Simulation summary

According to HSE06, KSbF6 [Fm-3m] has a formation energy of -2.66 eV per atom. According to r²SCAN, tungsten trioxide [P-42₁m, no. 113] has a formation energy of -2.31 eV per atom. In the lab, WO3 (yellow, P21/c) shows a formation enthalpy of -200.8 kcal/mol, or -2.177 eV/atom (298 K). According to PET-OMAD-S (machine-learned potential), LiZrRuBi [F-43m, no. 216] has a formation energy of -0.38 eV per atom. At the MS1 level, TaW₅ [Cmmm, no. 65] (remark: doubtful: it includes the strain energy of another functional's geometry) shows a formation energy of -0.07 eV per atom.